Simulation summary

RuPtZnAl [F-43m]; GGA-PBEsol; near-Fermi-level density of states (DOS, window half-width ≈ 0.2 eV) 0.296 states/eV per atom; average Fermi velocity 7.724 10⁵ m/s; arithmetic mean of the Voigt and Reuss shear moduli 104.8 GPa; polycrystalline Young's modulus (Hill) 270.6 GPa; C11 327.6 GPa; C12 159.9 GPa
YTiIr2Al [I-4m2], (100) facet, thickness t = 4.0 Å; HSE06 hybrid DFT (remark: doubtful); near-Fermi-level density of states (DOS, window half-width ≈ 0.2 eV) 0.486 states/eV per atom
Ti2VC3 [I4/mmm], (100) surface, 4.5 Å film; r2SCAN meta-GGA (remark: doubtful); near-Fermi-level density of states (DOS, window half-width ≈ 0.2 eV) 0.420 states/eV per atom
VSb3Se8 [R-3m], 2D form, 1 ML; r2SCAN+D3(BJ); near-Fermi-level density of states (DOS, window half-width ≈ 0.2 eV) 0.271 states/eV per atom; maximum spin magnetic moment on a single atom 1.809 μ_B
LaTe2S [Cmcm], 2D form, 1 ML; HSE06+D3(BJ); near-Fermi-level density of states (DOS, window half-width ≈ 0.2 eV) 0.139 states/eV per atom
Ag4Cu [I4/m]; vdW-DF-C09; near-Fermi-level density of states (DOS, window half-width ≈ 0.2 eV) 0.267 states/eV per atom
Zr3N2 [R-3c]; r2SCAN+rVV10; near-Fermi-level density of states (DOS, window half-width ≈ 0.2 eV) 0.416 states/eV per atom
Zr2TiCu [P4/mmm], (110) facet, thickness t = 10.8 Å; GGA-PBEsol (remark: doubtful); near-Fermi-level density of states (DOS, window half-width ≈ 0.2 eV) 1.308 states/eV per atom
RuRh2 [I4/mmm], (001) surface, 5.7 Å film; HISS; near-Fermi-level density of states (DOS, window half-width ≈ 0.2 eV) 0.696 states/eV per atom
MgAg2Cu [Fm-3m], (110) facet, thickness t = 4.4 Å; HSE12s (remark: doubtful); near-Fermi-level density of states (DOS, window half-width ≈ 0.2 eV) 0.363 states/eV per atom
VMo [Fd-3m], (110) surface, 4.3 Å film; r2SCAN+D3(BJ)-ATM; near-Fermi-level density of states (DOS, window half-width ≈ 0.2 eV) 1.440 states/eV per atom
Y5PtTe4 [I4/mmm]; r2SCAN+D3(BJ) (remark: doubtful); near-Fermi-level density of states (DOS, window half-width ≈ 0.2 eV) 0.572 states/eV per atom
Mn3Ga2Al [Cmmm]; HISS; near-Fermi-level density of states (DOS, window half-width ≈ 0.2 eV) 0.242 states/eV per atom; spin polarization ratio near the Fermi energy -17.71 %; maximum spin magnetic moment on a single atom 4.017 μ_B
Mg4In5Ga, (001) thin film, thickness t ≈ 14 Å (ordered-cell indices), Pb substitution at the outermost In sites; DFT-LDA; near-Fermi-level density of states (DOS, window half-width ≈ 0.2 eV) 0.441 states/eV per atom
SrMg2PtSi [I4mm]; r2SCAN+D3(BJ); near-Fermi-level density of states (DOS, window half-width ≈ 0.2 eV) 0.363 states/eV per atom
Ta2Si [Pnma], (100) surface, 10.1 Å film; HSE06 hybrid DFT; near-Fermi-level density of states (DOS, window half-width ≈ 0.2 eV) 0.400 states/eV per atom